When the (001) surface of InMnI3 [C2/m] (10.6 Å film) is calculated with BEEF-vdW (remark: not the ground state), the magnetic moment is 1.0 μB per atom. We ran r2SCAN+SOC on the (11-20) surface of TiMoAlC [P63mc] (7.5 Å film) (remark: doubtful: it includes the strain energy of another functional's geometry) and found that its surface energy is 2.7 J/m². When La2InSi2 [P4/mbm] is calculated with PBEsol, the density of states within about 0.4 eV of the Fermi level is 0.467 states/eV per atom. We ran BLYP on a substitutional tungsten impurity at the scandium site (W_Sc) in hexagonal ScNbC2 [P63/mmc] (substituted fraction x = 1/8) (remark: doubtful: it includes the strain energy of another functional's geometry) and found that its substitution energy is 0.9 eV. We ran rev-vdW-DF2 on monoclinic Cu2ZrSe3 [P21/m] and found that its volume is 21 Å³ per atom. We ran r²SCAN on a neutral Si vacancy (site 1 of 2) in SnGeSi2O8 [P2] (24-atom cell, from the pure elements) and found that its formation energy is 14.2 eV. When orthorhombic perovskite zinc metagermanate(001) (film thickness 10.0 Å) is calculated with HSE06, the computed smallest direct gap is 3.299 eV. We ran HSE06 on Pb substituting for Ba (9-fold site) in Ba4Hf3O10 [I4/mmm] (1 in 8) and found that its computed widest gap near the Fermi level is 4.489 eV and its computed gap between filled and empty levels is 4.489 eV. When Fe2Pt3 [Fdd2] is calculated with r2SCAN+rVV10 (remark: doubtful: it includes the strain energy of another functional's geometry), the formation energy is -0.2 eV per atom. When monoclinic Nb6CP2 [C2/m] is calculated with HSE06, the computed band gap is 0.0 eV. We ran HSE06 on triclinic Mg2Ag4Ga2OF13 [P1] (near pair) and found that its computed widest gap near the Fermi level is 1.513 eV, its computed gap between filled and empty levels is 1.379 eV, its net spin moment of the cell is 2 μB and its largest spin moment on one atom is 0.623 μB. We ran HSE06 on a neutral native gold interstitial (Au_i) in tetragonal Au2InAl3 [P-4m2] (24-atom cell, chemical potentials of the pure elements) (remark: doubtful: it includes the strain energy of another functional's geometry) and found that its formation energy is 0.8 eV. We ran HSE06 on a substitutional cadmium impurity at the aluminum site (Cd_Al) (site 2 of 2) in tetragonal Sc12InAl3 [P4/mmm] (substituted fraction x = 1/6) and found that its density of states within about 0.4 eV of the Fermi level is 1.094 states/eV per atom. We ran PBEsol on a substitutional indium impurity at the zinc site (In_Zn) (9-fold site) in orthorhombic LaRh2Zn5 [Immm] (substituted fraction x = 1/20) and found that its substitution energy is 0.0 eV. When a two-dimensional (2D) nanosheet of orthorhombic SbAsTe3 [Pnma] (1 layer thick) is calculated with r2SCAN+D3(BJ)-ATM, the ionization energy is 5.0 eV. When yttrium orthoaluminate perovskite is calculated with HLE16, the electron effective mass is 2.15 electron masses. When monoclinic AgGaSeS [Pc] is calculated with rev-vdW-DF2 (remark: doubtful: it includes the strain energy of another functional's geometry), the formation energy is -0.5 eV per atom. We ran r2SCAN-L on triclinic Au3Ge2(110) [P-1] (film thickness 8.9 Å) (remark: doubtful) and found that its density of states within about 0.2 eV of the Fermi level is 0.360 states/eV per atom. We ran PBEsol on MnIr5 [Cmmm] (remark: without LO-TO splitting) and found that its highest zone-center phonon is 237 cm⁻¹. We ran WC on CoPdNi2 [R3m] (remark: doubtful: it includes the strain energy of another functional's geometry) and found that its formation energy is 0.1 eV per atom. When BiInF6 [R-3] is calculated with LDA, the hole mass (harmonic mean over directions) is 1.279 m_e. When a substitutional cadmium impurity at the tin site (Cd_Sn) in tetragonal Ag6SnSb [P4/mmm] (substituted fraction x = 1/4) is calculated with AM05 (remark: doubtful), the density of states within about 0.4 eV of the Fermi level is 0.304 states/eV per atom. When tetragonal CoPd2Al3(110) [P4/mmm] (film thickness 6.2 Å) is calculated with r²SCAN (remark: doubtful), the work function is 4.8 eV. We ran DD-RSH-CAM on a substitutional rhodium impurity at the cobalt site (Rh_Co) in cubic ThCoSb [F-43m] (substituted fraction x = 1/8) and found that its computed widest gap near the Fermi level is 0.774 eV and its computed gap between filled and empty levels is 0.774 eV. We ran PET-OMAD-S (machine-learned potential) on a substitutional hafnium impurity at the titanium site (Hf_Ti) in tetragonal MgTiCu4In2 [P4/mmm] (substituted fraction x = 1/4) and found that its substitution energy is -0.2 eV. When orthorhombic BaSr5TiO8 [Immm] (far configuration) is calculated with SOGGA, the interaction energy of the pair (negative for attraction) is -0.051 eV. When tetragonal In2SnS(110) [I-42d] (film thickness 6.6 Å) is calculated with r2SCAN+D3(BJ)-ATM, the surface energy is 0.5 J/m². We ran rMS-RPBEl on rhombohedral BaZn2Al [R3m] (remark: doubtful: it includes the strain energy of another functional's geometry) and found that its formation energy is -0.2 eV per atom. We ran r2SCAN+SOC on monoclinic MgAg2SiSSe3(010) [Cm] (film thickness 4.1 Å) (remark: doubtful: it includes the strain energy of another functional's geometry) and found that its surface energy is 0.4 J/m². When a two-dimensional (2D) nanosheet of monoclinic ZrTe3 (zirconium tritelluride) [P21/m] (3 ML) is calculated with HSE06+D3(BJ), the computed band gap is 0.0 eV. Measurements on bulk ZrTe3 (monoclinic, P21/m) find a band gap of 0 eV (a metal, no gap). When a substitutional tungsten impurity at the hafnium site (W_Hf) in AlB2-type hafnium diboride [P6/mmm] (substituted fraction x = 1/8) is calculated with HSE06, the substitution energy is 2.9 eV. We ran optPBE-vdW on the neutral silver vacancy (V_Ag) in hexagonal LaAg3Zn2 [P6/mmm] (supercell of 36 atoms) and found that its density of states within about 0.4 eV of the Fermi level is 0.583 states/eV per atom.